Simulation summary

Formula & Symmetry & System & Theory & Remark & Result \\
\hline
SnPtS4 & #12 & 2D sheet, N = 2 layers & DFT-LDA & - & electron affinity 5.3 eV \\
alpha-titanium (0001) surface & - & 4.6-Å-thick slab & MS2 & - & density of states within about 0.2 eV of the Fermi level 1.940 states/eV per atom \\
Ba4CdSnAs4 & #8 & - & PBE0 & doubtful: the step to a band edge, which was taken from another method's bands, may not hold here & calculated band gap 1.0 eV \\
TiPdSi2 & #31 & - & PET-OMAD-S (machine-learned potential) & - & volume 14 Å³/atom \\
WMo3S4Se4 & #156 & neutral Va_Mo defect (site 3 of 3), cell size N_atoms = 36 & r²SCAN+D3(BJ) & - & mean outward shift of the defect site's first shell of neighbours 0.039 Å; largest shift of a host atom 0.197 Å \\
Ga3P2As (100) surface & #119 & 5.8-Å-thick slab & MS2 & - & calculated band gap 0.4 eV \\
molybdenum diphosphide (MoP2) & #12 & (100) slab, 3.7-Å-thick slab & DFT-LDA & - & work function 4.7 eV \\
CdZn3S3O & #38 & - & GGA-PBEsol & - & calculated band gap 0.3 eV \\